Calculated properties

When CaCu2Pt3 (space group Cmmm) is calculated with revPBE, the volume is 17.6 Å³/atom.